## Y2Co3 in Cmce
r²SCAN+rVV10 results
density: 6.60 g/cm³
energy above competing phases: 10 meV/atom
cohesive energy: 4.84 eV/atom
states at Fermi level: 0.68 per eV per atom

## Sn2Te5 in C2/m, monoclinic
DFT (r2SCAN) results
density: 6.22 g/cm³
energy above competing phases: 53 meV/atom
cohesive energy: 2.66 eV/atom
states at Fermi level: 0.55 per eV per atom

## C40 TiSi2 in P6222
DFT (r2SCAN) results
density: 4.12 g/cm³
energy above competing phases: 38 meV/atom
cohesive energy: 5.18 eV/atom
states at Fermi level: 0.39 per eV per atom
experiment: TiSi2 (orthorhombic, Fddd): density = 4 g/cm³

## scheelite calcium wolframate
DFT (r2SCAN) results
density: 6.13 g/cm³
energy above competing phases: -135 meV/atom
cohesive energy: 6.44 eV/atom
experiment: density = 6.116 g/cm³ (scheelite)

## Ti3Bi2 in P4/nmm, tetragonal
DFT (r2SCAN) results
density: 7.84 g/cm³
energy above competing phases: 194 meV/atom
cohesive energy: 3.78 eV/atom
states at Fermi level: 0.40 per eV per atom

## TlNbB2O6 in Pna21, orthorhombic
DFT (r2SCAN) results
density: 5.03 g/cm³
energy above competing phases: -4 meV/atom
cohesive energy: 6.27 eV/atom

## CuIn3Sb2Te2 in P-4m2
r²SCAN+rVV10 results
density: 5.84 g/cm³
energy above competing phases: 13 meV/atom
cohesive energy: 3.09 eV/atom

## SrAg4Cd in P-6m2
DFT (r2SCAN) results
density: 7.85 g/cm³
energy above competing phases: 9 meV/atom
cohesive energy: 2.58 eV/atom
states at Fermi level: 0.41 per eV per atom

## CsIOF4 in Pnma, orthorhombic
r²SCAN+rVV10 results
density: 4.31 g/cm³
energy above competing phases: -53 meV/atom
cohesive energy: 3.18 eV/atom

## YNiB4 in I4/mmm, tetragonal
DFT (r2SCAN) results
density: 5.28 g/cm³
energy above competing phases: -33 meV/atom
cohesive energy: 6.20 eV/atom
states at Fermi level: 0.28 per eV per atom

## Sr3AlO4F in I4/mcm, tetragonal
r²SCAN+rVV10 results
density: 4.93 g/cm³
energy above competing phases: -32 meV/atom
cohesive energy: 5.84 eV/atom

## GeSbTe3 in R3m, rhombohedral
optB86b-vdW results
density: 6.42 g/cm³
energy above competing phases: 27 meV/atom
states at Fermi level: 0.59 per eV per atom

## spinel CuZr2S4
DFT (r2SCAN) results
density: 4.41 g/cm³
energy above competing phases: -1 meV/atom
cohesive energy: 5.42 eV/atom
states at Fermi level: 0.40 per eV per atom

## Hf2TiO6 in P42/mnm
DFT (r2SCAN) results
density: 7.83 g/cm³
energy above competing phases: 53 meV/atom
cohesive energy: 7.44 eV/atom

## Li4Cr5Ti3O16 in Cm, monoclinic
r²SCAN+U results
density: 4.13 g/cm³
energy above competing phases: 31 meV/atom

## Ba3Si2B6O16 in P-1, triclinic
DFT (r2SCAN) results
density: 4.22 g/cm³
energy above competing phases: -22 meV/atom
cohesive energy: 6.60 eV/atom

## O3-type sodium thiochromite
DFT (r2SCAN) results
density: 3.23 g/cm³
energy above competing phases: -106 meV/atom
cohesive energy: 3.89 eV/atom
experiment: density = 3.3 g/cm³ (caswellsilverite, calculated from cell, X-ray)

## Mg2In2S5 in P-3m1, trigonal
r²SCAN+rVV10 results
density: 3.64 g/cm³
energy above competing phases: 41 meV/atom
cohesive energy: 3.86 eV/atom

## TaNi2Rh in Amm2
r²SCAN+rVV10 results
density: 13.04 g/cm³
energy above competing phases: 9 meV/atom
cohesive energy: 6.40 eV/atom
states at Fermi level: 0.30 per eV per atom

## ZrTaSi in I4/mmm, tetragonal
DFT (r2SCAN) results
density: 9.16 g/cm³
energy above competing phases: 17 meV/atom
cohesive energy: 6.87 eV/atom
states at Fermi level: 0.45 per eV per atom

## vanadium monoarsenide in Cmcm, orthorhombic
DFT (r2SCAN) results
density: 6.39 g/cm³
energy above competing phases: -88 meV/atom
cohesive energy: 4.43 eV/atom
states at Fermi level: 0.29 per eV per atom
experiment: VAs (Pnma): density = 6.28 g/cm³

## 2H-tantalum(IV) selenide
rev-vdW-DF2 results
density: 8.44 g/cm³
energy above competing phases: 5 meV/atom
states at Fermi level: 0.93 per eV per atom
experiment: density = 8.66 g/cm³ (2H)

## clinopyroxene CaFeSi2O6
r²SCAN+U+rVV10 results
density: 3.69 g/cm³
energy above competing phases: -16 meV/atom
experiment: density = 3.55 g/cm³ (hedenbergite (monoclinic pyroxene))

## Li2ZrTeO6 in R3, rhombohedral
DFT (r2SCAN) results
density: 5.10 g/cm³
energy above competing phases: -2 meV/atom
cohesive energy: 5.12 eV/atom

## RbSb in P212121, orthorhombic
DFT (r2SCAN) results
density: 3.96 g/cm³
energy above competing phases: -38 meV/atom
cohesive energy: 2.22 eV/atom
experiment: density = 4.08 g/cm³ (X-ray)

## Cd4ZnS5 in R3m, rhombohedral
DFT (r2SCAN) results
density: 4.64 g/cm³
energy above competing phases: 24 meV/atom
cohesive energy: 2.87 eV/atom

## CuZn2AlS4 in I-42m
r²SCAN+rVV10 results
density: 3.87 g/cm³
energy above competing phases: 1 meV/atom
cohesive energy: 3.91 eV/atom

## BaNdAl3O7 in Cmm2, orthorhombic
DFT (r2SCAN) results
density: 4.70 g/cm³
energy above competing phases: 29 meV/atom

## Sr3Cd11 in Immm, orthorhombic
DFT (r2SCAN) results
density: 6.84 g/cm³
energy above competing phases: -15 meV/atom
cohesive energy: 1.53 eV/atom
states at Fermi level: 0.42 per eV per atom

## KSrNb2O6F in Imma, orthorhombic
DFT (r2SCAN) results
density: 4.69 g/cm³
energy above competing phases: 18 meV/atom
cohesive energy: 6.14 eV/atom

## CdSnGeAsP in P1, triclinic
DFT (r2SCAN) results
density: 5.63 g/cm³
energy above competing phases: 99 meV/atom
cohesive energy: 2.95 eV/atom

## Al6S7 in P21/m
DFT (r2SCAN) results
density: 2.66 g/cm³
energy above competing phases: 178 meV/atom
cohesive energy: 4.19 eV/atom